rhodium silicide (RhSi) (space group Pnma, orthorhombic), Ru solute, Δμi ≤ 0 and vacancy E_f ≥ 0 as the only bounds on the rich limits, no limits from other compounds / r²SCAN (remark: not checked against measurements) / equilibrium interstitial diffusion activation energy Q in the Rh-rich limit, measured from its lowest-energy site 3.86 eV / equilibrium interstitial diffusion activation energy Q in the Si-rich limit, measured from its lowest-energy site 5.55 eV
titanium silicide (TiSi₂) (space group Cmcm, orthorhombic), Cd solute, Δμi ≤ 0 and vacancy E_f ≥ 0 as the only bounds on the rich limits, no limits from other compounds / RPBE on r²SCAN geometries (remark: not checked against measurements) / equilibrium interstitial diffusion activation energy Q in the Ti-rich limit, measured from its lowest-energy site 6.17 eV / equilibrium interstitial diffusion activation energy Q in the Si-rich limit, measured from its lowest-energy site 5.48 eV
niobium silicide (NbSi₂) (space group P6₂22, hexagonal), Mn solute, Δμi ≤ 0 and vacancy E_f ≥ 0 as the only bounds on the rich limits, no limits from other compounds / r²SCAN (remark: not checked against measurements) / equilibrium interstitial diffusion activation energy Q in the Nb-rich limit, measured from its lowest-energy site 3.69 eV / equilibrium interstitial diffusion activation energy Q in the Si-rich limit, measured from its lowest-energy site 3.86 eV
zirconium boride (ZrB₂) (space group P6/mmm, hexagonal), Ti solute, Δμi ≤ 0 and vacancy E_f ≥ 0 as the only bounds on the rich limits, no limits from other compounds / RPBE on r²SCAN geometries (remark: not checked against measurements; may not be converged with the cell's size; this route is in doubt) / equilibrium interstitial diffusion activation energy Q in the Zr-rich limit, measured from its lowest-energy site 11.38 eV / equilibrium interstitial diffusion activation energy Q in the B-rich limit, measured from its lowest-energy site 14.37 eV
niobium nitride (Nb₄N₃) (space group I4/mmm, tetragonal), Ge solute, Δμi ≤ 0 and vacancy E_f ≥ 0 as the only bounds on the rich limits, no limits from other compounds / r²SCAN (remark: not checked against measurements; this route is in doubt) / equilibrium interstitial diffusion activation energy Q in the Nb-rich limit, measured from its lowest-energy site 4.79 eV / equilibrium interstitial diffusion activation energy Q in the N-rich limit, measured from its lowest-energy site 6.42 eV
nickel silicide (Ni₃Si) (space group Pm-3m, cubic), Ta solute, Δμi ≤ 0 and vacancy E_f ≥ 0 as the only bounds on the rich limits, no limits from other compounds / PBEsol on r²SCAN geometries (remark: not checked against measurements; a lower, disordered structure isn't counted; this route is in doubt) / equilibrium interstitial diffusion activation energy Q in the Ni-rich limit, measured from its lowest-energy site 7.50 eV / equilibrium interstitial diffusion activation energy Q in the Si-rich limit, measured from its lowest-energy site 5.83 eV
ZrSi2 (space group Cmcm), dissolved V, rich limits set by the pure elements or spontaneous vacancies, ignoring other compounds / r²SCAN (remark: not checked against measurements) / equilibrium interstitial diffusion activation energy Q in the Zr-rich limit, measured from its lowest-energy site 3.57 eV / equilibrium interstitial diffusion activation energy Q in the Si-rich limit, measured from its lowest-energy site 3.80 eV